First-principles data

Task: estimate the DFT (r2SCAN) result for Zn interstitial at the perfect screw dislocation in Si in Fd-3m, no. 227 (Burgers vector 1/2⟨110⟩, line along ⟨110⟩, core structure: glide set, reconstructed with a double period, one defect per 15.4 Å of line) (remark: this method missed its lab check; the clean core has a lower form, which was corrected for).
Answer: defect–dislocation binding energy at midgap EF, q = 0 at the core and q = +1 in the bulk, positive for attraction 1.34 eV, binding energy to the dislocation in charge state +2 (positive = attractive) 1.02 eV, binding energy to the dislocation in charge state +1 (positive = attractive) 1.06 eV and binding energy to the dislocation in charge state 0 (positive = attractive) 1.35 eV

Q: What does r2SCAN on PBEsol geometries give for argon replacing tantalum at the pure edge (1/2)⟨111⟩ dislocation in Ta in Im-3m, no. 229 (b = 1/2⟨111⟩, line direction ⟨112⟩, slip plane (110), defect spacing of 8.0 Å along the line) (remark: this method missed its lab check)?
A: The dislocation binding energy Eb (Eb > 0 means attraction) is 1.17 eV.

Q: What does DFT (r2SCAN) give for Si substituting for As at the Al core of a 30° Shockley partial in AlAs in F-43m, no. 216 (Burgers vector 1/6⟨112⟩, line along ⟨110⟩, glide plane (111), core structure: glide set, with its core atoms paired along the line, one defect per 16.1 Å of line) (remark: this method missed its lab check in Si; includes the potential of a charged line, which depends on the cell)?
A: The defect–dislocation binding energy at midgap EF, q = +1 at the core and q = -1 in the bulk, positive for attraction is 0.31 eV and the binding energy to the dislocation in charge state -1 (positive = attractive) is 0.05 eV.

Q: What does HSE06 on r2SCAN geometries give for substitutional S on the C site at the 30° Shockley partial dislocation in C in Fd-3m, no. 227 (Burgers vector 1/6⟨112⟩, line along ⟨110⟩, glide plane (111), core structure: glide set, with its core atoms paired along the line, one defect per 10.1 Å of line) (remark: the same calculation in r2SCAN missed its lab check in Si)?
A: The defect–dislocation binding energy at midgap EF, q = 0 at the core and q = +1 in the bulk, positive for attraction is 3.79 eV, the binding energy to the dislocation in charge state +2 (positive = attractive) is 1.22 eV, the binding energy to the dislocation in charge state +1 (positive = attractive) is 2.97 eV, the binding energy to the dislocation in charge state 0 (positive = attractive) is 4.80 eV and the binding energy to the dislocation in charge state -1 (positive = attractive) is 5.43 eV.

Task: estimate the HSE06 on r2SCAN geometries result for 90° Shockley partial dislocation with an Ti interstitial in Ge in Fd-3m, no. 227 (Burgers vector 1/6⟨112⟩, line along ⟨110⟩, glide plane (111), core structure: glide set, with the double-period reconstruction, one defect per 16.1 Å of line) (remark: the same calculation in r2SCAN missed its lab check in Si; an electronic state is unsure).
Answer: defect–dislocation binding energy at midgap EF, q = 0 at the core and q = +1 in the bulk, positive for attraction 0.77 eV

Q: What does HSE06 on r2SCAN geometries give for interstitial Be at the core of the 30° Shockley partial dislocation with As core atoms in GaAs in F-43m, no. 216 (Burgers vector 1/6⟨112⟩, line along ⟨110⟩, glide plane (111), core structure: glide set, with its core atoms paired along the line, one defect per 16.0 Å of line) (remark: the same calculation in r2SCAN missed its lab check in Si)?
A: The defect–dislocation binding energy at midgap EF, q = 0 at the core and q = +2 in the bulk, positive for attraction is 1.88 eV and the binding energy to the dislocation in charge state 0 (positive = attractive) is 2.04 eV.

Task: estimate the dielectric-dependent r2SCAN hybrid on r2SCAN geometries result for interstitial H at the core of the 30° Shockley partial dislocation with Ga core atoms in GaP in F-43m, no. 216 (Burgers vector 1/6⟨112⟩, line along ⟨110⟩, glide plane (111), core structure: glide set, with its core atoms paired along the line, one defect per 15.4 Å of line) (remark: the same calculation in r2SCAN missed its lab check in Si; includes the potential of a charged line, which depends on the cell).
Answer: binding energy to the dislocation in charge state +1 (positive = attractive) 1.69 eV

Q: What does RPBE on PBEsol geometries give for Ge replacing W at a ⟨100⟩ dislocation of edge character in W in Im-3m, no. 229 (⟨100⟩(011) slip system, dislocation line along ⟨011⟩, one defect every 8.9 Å along the dislocation) (remark: the same calculation in r2SCAN missed its lab check)?
A: The dislocation binding energy Eb (Eb > 0 means attraction) is 1.99 eV.

Q: What does dielectric-dependent r2SCAN hybrid on r2SCAN geometries give for interstitial Li at the core of the 30° Shockley partial dislocation with Si core atoms in SiC in F-43m, no. 216 (Burgers vector 1/6⟨112⟩, line along ⟨110⟩, glide plane (111), core structure: glide set, with its core atoms paired along the line, one defect per 12.3 Å of line) (remark: the same calculation in r2SCAN missed its lab check in Si)?
A: The binding energy to the dislocation in charge state +1 (positive = attractive) is 0.82 eV.

Task: estimate the DFT (r2SCAN) result for Se substituting for P at the P core of a 90° Shockley partial in InP in F-43m, no. 216 (Burgers vector 1/6⟨112⟩, line along ⟨110⟩, glide plane (111), core structure: glide set, with the double-period reconstruction, one defect per 16.7 Å of line) (remark: this method missed its lab check in Si; only the best place tried, as it's hardly bound or is repelled; includes the potential of a charged line, which depends on the cell).
Answer: binding energy to the dislocation in charge state +1 (positive = attractive) -0.14 eV

Task: estimate the DFT (r2SCAN) result for C on Sb's site at the Ga core of the 30° Shockley partial in GaSb in F-43m (Burgers vector 1/6⟨112⟩, line along ⟨110⟩, glide plane (111), core structure: glide set, with its core atoms paired along the line, one defect per 17.3 Å of line) (remark: this method missed its lab check in Si; includes the potential of a charged line, which depends on the cell).
Answer: binding energy to the dislocation in charge state -1 (positive = attractive) 0.29 eV

Q: What does DFT (r2SCAN) give for Ti_Al at the perfect basal screw dislocation in AlN in P6_3mc, no. 186 (Burgers vector 1/3⟨11-20⟩, line along ⟨11-20⟩, core structure: shuffle set, in the middle of a six-membered ring, one defect per 12.4 Å of line) (remark: this method missed its lab check in Si)?
A: The Eb to the dislocation (Eb > 0 attractive), EF − E_VBM = 0.28 eV is 0.70 eV and the Eb to the dislocation (Eb > 0 attractive), EF − E_VBM = 4.6 eV is 1.97 eV.